Simulation summary

Sb diffusing by the vacancy mechanism in Cu-Al compound CuAl2 in I4/mcm, tetragonal (substituting for Al, as a complex with a vacant Al site) was studied in optB86b-vdW on r²SCAN geometries (remark: not checked against measurements; an upper bound; activation energies built on it missed their lab check), where its activation energy for migration in the [001] direction equals 0.67 eV, its upper estimate of the hopping barrier for two-dimensional migration within the (110) plane equals 0.72 eV, its upper bound on the migration barrier for three-dimensional diffusion equals 0.93 eV and its peak energy of the highest impurity–vacancy exchange step, measured from the most strongly bound impurity–vacancy pair equals 0.55 eV.

an added Re atom in a-Hf41Si11N48 (relaxation started from the biggest holes in the network, averaged over sites) was studied in DFT-r2SCAN (remark: this method missed its lab check; a learned potential made the glass; single hops understate the barrier to diffusion), where its lowest barrier for a single hop equals 1.56 eV and its solution energy at the saddle point of the lowest-barrier hop, relative to bulk Re equals 2.72 eV.

Within DFT-r2SCAN, the Si vacancy near the interface of a SiO2 layer on 4H-SiC(1-100) (at a depth of 1.9 Å in the 4H-SiC from interface 1, site bound to 4 C) (remark: one site in one model; shallow levels aren't counted; the defect moves or rebonds away from this site; its rebonding leaves an atom further out short of a bond; a broken-symmetry spin state) is found to have a stable charge state at the VBM of 4H-SiC of 2 e and a stable charge state at the CBM of 4H-SiC of -2 e.

Within HSE06 on r²SCAN geometries, an O atom (of a hydroxyl; neighbours Ga at 1.93 Å (which has 4 O), Ga at 1.95 Å (4 O); H at 0.973 Å; 0.97 Å from the defect) at an O vacancy with two H 3.4 and 5.8 Å away (charge +2; as one H on metal and a hydroxyl; the missing O was bonded to 2 Ga and 1 Zn; the metals nearest to the vacant site are Ga at 1.7 Å, Ga at 2.0 Å, Zn at 2.2 Å, Ga at 3.3 Å and Zn at 3.4 Å) in non-crystalline Ga-Zn oxide of metal composition Ga:Zn = 2:1 (remark: such values missed their lab check; a learned potential made the glass; includes a lasting rearrangement of the glass) is found to have a nuclear quadrupole coupling constant C_Q of ¹⁷O of 7.28 MHz and an EFG asymmetry parameter η of 0.74.

A Pd_{Si} center in β-Si3N4 (charge +1, spin 1/2, about Cs symmetry, nucleus: N with 2 Si at 1.75 Å and 1 Pd at 1.98 Å, 1.98 Å from the atom with the most spin) was studied in DD-PBE0 on HSE06 geometries, where its isotropic ¹⁴N hfcc equals 2.35 MHz, its axial part b of the ¹⁴N hyperfine interaction (A∥ = a_iso + 2b) equals 8.59 MHz, its ¹⁴N nuclear quadrupole coupling constant equals 4.09 MHz and its net unpaired spin inside the atomic Voronoi polyhedron equals 0.132 electrons.

Within DFT-HSE06, the (F_{i} + Hf_{In}) complex in bixbyite In2O3 in Ia-3, cubic (charge +1, spin 1/2, on the In site with 6 O at a mean 2.19 Å, about C1 symmetry, nucleus: In with 6 O at 2.11 to 2.34 Å, 2.34 Å from the atom with the most spin) (remark: a lower, rearranged state exists; the isotropic part lacks core polarization) is found to have an A(¹¹⁵In) principal value (smallest in magnitude) of -35.6 MHz, a principal ¹¹⁵In hyperfine coupling constant of intermediate magnitude of -35.6 MHz and an A(¹¹⁵In) principal value (largest in magnitude) of -39.5 MHz.

O on N's site with added H near the interface of Al2O3 on GaN(0001) (depth 6.2 Å in the GaN, N-polar (000-1) face against Al2O3, interface 2) was studied in DFT-r2SCAN (remark: one site in one model; a metastable level in HSE06; the passivant doesn't stay bonded at the defect; the same calculation in HSE06 missed its lab check), where its ε(+1/0) − E_VBM, GaN equals 0.61 eV.

Within DFT-r2SCAN, a free-standing 1.17 nm thick (001) film of TaAs in I41md (8 atomic layers, unlike faces with the top one Ta-terminated, with 8.4 F atoms/nm² adsorbed in an ordered layer on the top face, 300 K, current along the more conductive in-plane <100> axis) (remark: not checked against measurements) is found to have a width-normalised ballistic conductance for a chemical potential shift of -0.2 eV of 7.03 G₀/nm, a width-normalised ballistic conductance for a chemical potential shift of -0.1 eV of 6.53 G₀/nm, a width-normalised ballistic conductance for a chemical potential shift of +0.1 eV of 5.03 G₀/nm and a width-normalised ballistic conductance for a chemical potential shift of +0.2 eV of 4.09 G₀/nm.

the reaction Ni(EtCp)2(g) + 28 N2O(g) → Ni(s) + 14 CO2(g) + 9 H2(g) + 28 N2(g) was studied in r²SCAN+rVV10//rev-vdW-DF2 (remark: this method missed its lab check, putting depositions too far uphill), where its electronic contribution to the reaction energy equals -65.21 eV, its free energy change of the reaction at 200 °C, 1 bar of each gas equals -82.55 eV, its free energy change of the reaction at 300 °C, 1 bar of each gas equals -85.57 eV and its free energy change of the reaction at 400 °C, 1 bar of each gas equals -88.66 eV.

the oxidative addition of SiH2Cl2 to Rh(C2H4)2(acac) in the gas phase, giving RhH(SiHCl2)(C2H4)2(acac) (acac: acetylacetonate) was studied in r²SCAN-D4//ωB97X-D3(BJ) (remark: the same calculation in ωB97M-V missed its lab check on transition metals' reaction enthalpies; a species has a lower, rearranged form), where its H(products) − H(reactants) at 298 K equals -38.3 kJ mol⁻¹.

Within DFT-HSE06, interstitial H near the interface of HfSiO4 on Si(001) (7.6 Å into the amorphous HfSiO4 from interface 2, the lower (001) face of Si against HfSiO4, bonded to 1 O at charge +1, bonded to 1 Si at charge -1) (remark: one site in one model) is found to have a net spin magnetic moment in charge state +1 of 0.00 μB, a shortest bond length of the H atom, to O, charge state +1 of 0.964 Å and a Q(H) from IAO analysis, charge state +1 of 0.42 e.

(11-20) cleavage of Zn in P63/mmc, hexagonal (cleaved between atomic layers spaced 1.30 Å apart) was studied in DFT-r2SCAN (remark: not checked against measurements), where its rigid W_sep (both faces together, unrelaxed) equals 2.63 J m⁻², its σ_max of the rigid traction–separation curve equals 16.6 GPa, its separation δ at maximum traction equals 0.56 Å and its rigid decohesion energy per bond crossing the cleavage plane equals 0.30 eV.

Within r²SCAN + one-dimensional multiphonon theory with HSE06 coupling, a H_{i} center in GaP (gallium phosphide) (M_tot = 1 μ_B at q = 0, M_tot = 0 μ_B at q = -1, metastable state at q = -1) (remark: one charge is never the lowest (negative U); such values missed their lab check badly, and real capture can be far faster) is found to have a direct nonradiative multiphonon electron capture cross section at T = 300 K, initial charge state 0 of 4.9e-16 cm².

Within r²SCAN+rVV10//rev-vdW-DF2, the reaction Ni(tmeda)* → Ni* + tmeda* on Ni/Si-terminated NiSi(010) (axes b < a < c) (tmeda: tetramethylethylenediamine) (remark: this method puts whole depositions too far uphill) is found to have an energy of reaction with all species adsorbed separately of 0.31 eV.

polar orthorhombic (Pca21) HfO2 with Al on 3.12% of the cation sites and P on 3.12% of the cation sites (cell relaxed to zero stress, single Hf30AlPO64 SQS, lowest-energy polarization inversion path found with no imposed uniformity, 32 f.u.) was studied in DFT-PBEsol (remark: not checked against measurements; a more distorted form of the stress-free polar phase is lower), where its transition-state energy for polarization switching, relative to the initial polar state equals 25.1 meV per formula unit.

Within PBEsol on r²SCAN geometries, Bi in solid solution in Ni2Si (nickel silicide) in Pnma, orthorhombic (rich limits from the elemental reference phases or the onset of spontaneous vacancy formation, neglecting secondary compound phases) (remark: the same calculation in r2SCAN missed its lab check; this route is in doubt) is found to have an equilibrium E_a for Ni-vacancy-assisted diffusion from the ground-state site, Ni-rich of 5.59 eV and an equilibrium activation energy for diffusion by the Ni vacancy mechanism, relative to its most stable site (Si-rich limit) of 1.84 eV.

Within DFT-r2SCAN, Se-doped In2O3 (Ia-3, 9.5×10²⁰ cm⁻³, 3.12% of In sites substituted) (neutral charge state, periodic dopant images, 6 O nearest neighbours, cell held at the pristine r2SCAN lattice, site symmetry 1) (remark: not checked against measurements; another form is close in energy, and other methods may prefer it) is found to have a SOC-induced change in E_F − E_CBM (undoped host, rigid-band approximation, same electron concentration) of -0.001 eV.

The band of the Hf-O stretch of O bonded to Hf and three Mg (mixed with the Mg-O stretch of O bonded to Hf and three Mg; one mode per cell) at the reacting site after the step O-H* + Hf(NMe2)4 → O-Hf(NMe2)3* + HNMe2 on MgO(111) covered with bridging OH at 13.1 per square nanometre (simulation cell of 0.9 nm²) was studied in r²SCAN+rVV10 (remark: the product may have lower forms), where its bond length averaged over the stretching bonds equals 1.995 Å, its axial component of the bond's Cartesian interatomic force constant equals 14.1 eV/Å² and its relative contribution of the named vibration to the band equals 42 %.

chlorine interstitial in a-InGaZnO4 (at a site where it rests at charge -1 as a chloride ion, with Cl bonded to Ga at 2.47 Å, In at 2.67 Å, Zn at 2.76 Å, In at 2.97 Å, Fermi level at the conduction band minimum, against ½Cl2) was studied in DFT-HSE06 (remark: a learned potential made the glass; not checked against measurements; one site in one model), where its E_f (q = -1) equals -0.83 eV.

Within DFT-r2SCAN, Fe migration by the vacancy mechanism in Ta2C in P-3m1 (on Ta's site, paired with a vacancy of Ta) is found to have a transition-state iron magnetic moment of 2.62 μB, a relaxation volume at the saddle point of -7.5 Å³, a shortest Fe-C interatomic distance at the saddle point of 2.11 Å and a shortest Fe-Ta interatomic distance at the saddle point of 2.68 Å.

Within RPBE//rev-vdW-DF2, the reaction chd* → cyclo[CH2CHCHCHCHCH]* + H* on Ru(0001) precovered with 1.3 PhEt per nm² (1.59 nm² cell, PhEt: ethylbenzene, chd: 1,3-cyclohexadiene) (remark: the clean surface's cell may differ in width; the top lies below the separated reactants or products) is found to have a TS energy shift, covered minus clean surface, gas-referenced of 0.51 eV.

The (S_{Si} + S_{Si}) complex in Si (charge +1, spin 1/2, about D3d symmetry, nucleus: Si with 4 Si at 2.35 to 2.36 Å, 4.47 Å from the atom with the most spin, mean of 6 alike) was studied in r²SCAN on HSE06 geometries (remark: probably depends on the cell's size; sensitive to the k-mesh), where its net unpaired spin inside the atomic Voronoi polyhedron equals 0.002 electrons.

The ligand transfer F* + HI → I* + HF, which hands I to a top Sc atom (originally bonded to 5 F) on 5-coordinated surface site of ScF3 (100) (cell area 1.62 nm²) was studied in r²SCAN+rVV10, where its new iodine–scandium bond length in the product equals 3.05 Å.

a single indium adatom at a close-packed step of W(110) was studied in transition-state theory on PBEsol with r²SCAN+rVV10's prefactor (remark: the same calculation in r2SCAN+rVV10 missed its lab check on barriers), where its interlayer mass-transport rate per path, hopping mechanism, downward, at 25 °C equals 5700 s⁻¹, its interlayer mass-transport rate per path, hopping mechanism, downward, at 100 °C equals 310000 s⁻¹, its interlayer mass-transport rate per path, hopping mechanism, downward, at 250 °C equals 2.9e+07 s⁻¹ and its interlayer mass-transport rate per path, hopping mechanism, downward, at 400 °C equals 3.6e+08 s⁻¹.

Within r²SCAN on HSE06 geometries, an Au_{Sn} center in cassiterite (SnO2) (charge 0, spin 1/2, about C2h symmetry, nucleus: Au with 6 O at 2.01 to 2.20 Å, part of the defect and with the most spin) is found to have a net unpaired spin inside the atomic Voronoi polyhedron of 0.412 electrons.

An O atom (bonded to 1 Ga and 2 Zn; 2.90 Å from the defect) at an O vacancy (charge 0; the missing O was bonded to 1 Ga and 3 Zn; nearest metals Zn at 1.4 Å, Ga at 1.6 Å, Zn at 2.4 Å, Zn at 2.6 Å and Zn at 3.3 Å) in a-InGaZnO (In:Ga:Zn = 1:3:6) was studied in HSE06 on r²SCAN geometries (remark: such values missed their lab check; a learned potential made the glass; includes a lasting rearrangement of the glass), where its nuclear quadrupole coupling constant C_Q of ¹⁷O equals 5.77 MHz.

Within DFT-HSE06, a La_{Ba} center in rhombohedral BaTiO3 (Δμ_i = 0 for all elements, relative to the elemental phases) (remark: not converged with the cell's size; a hybrid suits this metal reservoir poorly; not checked against measurements) is found to have a formation energy in the 0 charge state with the Fermi level at the valence band maximum of -0.86 eV.

the ionization of [Sc(C6H5O7)(H2O)4] in water to its conjugate base [Sc(C6H5O7)(OH)(H2O)3]⁻ and H⁺ (ligand, in any protonation state: citrate) was studied in ωB97M-V/SMD//B3LYP-D4 with 12 explicit outer waters (remark: this method missed its lab check; the method's mean absolute error on like measurements is 1.6 log units), where its −log₁₀ K_a (T = 25 °C) equals 7.0 and its standard Gibbs free energy of reaction at 25 °C equals 39.7 kJ mol⁻¹.

Within LAK on r²SCAN geometries, P-4m2 InAlP2 with 6.8×10²⁰ Zn atoms/cm³ occupying 6.25% of the In positions (ordered alloy, periodic dopants in charge state q = 0, undoped lattice parameters from r2SCAN, w/o SOC) (remark: not checked against measurements) is found to have an E_c(0.21 of Γ→Z) − E_CBM in the undoped host of 0.137 eV, a variation with doping of E_c − E_CBM for the valley at 0.21 of the way from Γ to Z of -0.012 eV, an E_C,R − E_CBM (undoped host) of 0.323 eV and a Δ energy of the R conduction valley above the CBM, doped vs. undoped of -0.017 eV.

Within PBEsol on rescaled r²SCAN geometries, a free-standing 3.92 nm thick (0001) film of Ta2N in P-3m1 (24 atomic layers, both faces Ta-terminated and cut 1.26 Å above the next N layer, 300 K, current along [1-100]) (remark: not checked against measurements) is found to have a ballistic Landauer conductance per width of 26.0 G₀/nm, an area-normalized ballistic conductance of 0.517 ×10¹⁵ S/m², a Sharvin conductance per unit area relative to the bulk value of 0.741 and a conductivity relative to bulk at the same constant relaxation time of 0.608.

The etch step (*Ge)GeF3 → *GeF + GeF2(g) (GeF2 leaving) on H/Ge(111) at a coverage of one H on every top-layer Ge atom (in-plane cell area of 1.25 nm²) was studied in r²SCAN+rVV10, where its outward dipole moment of the cell at the TS relative to the unreacted surface equals -0.14 e Å, its TS Hirshfeld charge (reacting F atom) equals -0.21 e and its post-reaction outward dipole of the simulation cell minus that of the pre-reaction surface (any gas-phase product excluded) equals 0.38 e Å.

The ligand transfer O* + CH3COCl → O-CO(CH3)* + Cl*, which hands Cl to a top Mo atom (originally bonded to 6 O) on bare (010) surface of α-MoO3 (cell area 1.29 nm²) was studied in transition-state theory on HSE06-D3(BJ)//r²SCAN+rVV10 (remark: not checked against measurements; the slab may be too thin), where its log10(rate/s⁻¹) per free site, from the gas at 1 Torr and 150 °C equals -13.6, its log10(rate/s⁻¹) per free site, from the gas at 1 Torr and 250 °C equals -10.9, its log10(rate/s⁻¹) per free site, from the gas at 1 Torr and 350 °C equals -9.0, its log10 of the rate constant (s⁻¹) from the adsorbed state at 150 °C equals -5.4, its log10 of the rate constant (s⁻¹) from the adsorbed state at 250 °C equals -2.1 and its log10 of the rate constant (s⁻¹) from the adsorbed state at 350 °C equals 0.2.